Simulation summary

Task: estimate the PBEsol+DMFT result for the neutral v_{Ni} defect in CaNi2SiAs (space group I4mm) (25-atom cell).
Answer: largest long-lived d-shell local moment in the paramagnetic state 0.076 Bohr magnetons and maximum short-time (τ = 0) d-shell moment 0.967 Bohr magnetons

Task: estimate the r²SCAN result for KNaCdSnS4 (space group C2).
Answer: median ħω of optical transitions 6.331 eV

Q: What does AM05 give for the (110) surface plane of Sc3AuAl2 (space group P4/mmm) (9.6 Å film)?
A: The work function φ is 3.30 eV.

Task: estimate the GGA-PBEsol result for the (110) surface plane of Sc2CrF8 (space group C2/m) (15.3 Å film).
Answer: ionization energy 5.25 eV

Task: estimate the GGA-PBEsol result for the C_{Si} defect (next to 8 Mo and 2 Si) in Mo5Si3 (pentamolybdenum trisilicide) (space group C2/c) (1 in 12).
Answer: substitution energy E_sub 3.06 eV

Q: What does HSE06 give for the (0001) surface plane of Au2Bi3 (space group P63/mmc) (20.0 Å film)?
A: The computed band gap is 0.00 eV.

Task: estimate the r²SCAN result for MnFe3Co (space group Imm2).
Answer: magnetic moment per atom 2.51 Bohr magnetons per atom

Q: What does HSE03 give for the (010) surface plane of La2PtSi2 (space group C2/m) (6.4 Å film)?
A: The mean density of states in a window of roughly ±0.2 eV centred on E_F is 0.661 states/eV per atom.

Q: What does HSE06 give for the (100) surface of Ca3Cu2Al7 (space group C2/m) (4.5 Å film)?
A: The computed band gap is 0.00 eV.

Task: estimate the HSE06 result for the (11-20) surface of PtNiF2 (space group R-3m) (7.0 Å film) (remark: doubtful: it includes the strain energy of another functional's geometry).
Answer: surface energy σ 0.57 J m⁻²

Task: estimate the LDA result for the (110) surface of CaIrB (space group C2/m) (10.9 Å film).
Answer: mean density of states in a window of roughly ±0.2 eV centred on E_F 0.310 states/eV per atom

Q: What does LDA give for the (100) surface of Zr2Co2Al (space group P4/mbm) (13.7 Å film) (remark: doubtful: it includes the strain energy of another functional's geometry)?
A: The surface energy σ is 2.33 J m⁻².

Task: estimate the WC result for Li10CuAgO8 (space group C2/m).
Answer: volume 10.1 Å³/atom

Q: What does GGA-PBEsol give for the neutral v_{Hf} defect (site 1 of 2) in YHf3N4 (space group P63/mmc) (48-atom cell)?
A: The mean density of states in a window of roughly ±0.4 eV centred on E_F is 0.243 states/eV per atom.

Task: estimate the GGA-PBEsol result for Y3AgCu2 (space group P4/mmm).
Answer: mean density of states in a window of roughly ±0.2 eV centred on E_F 0.576 states/eV per atom, modulus of rigidity (Hill average) 34.53 GPa, modulus of elasticity (Hill average) 90.01 GPa, elastic modulus C11 114.8 GPa, elastic modulus C12 56.85 GPa and elastic modulus C13 56.46 GPa

Q: What does r²SCAN-L give for RuPt2CuAl8 (space group P422)?
A: The mean density of states in a window of roughly ±0.4 eV centred on E_F is 0.435 states/eV per atom.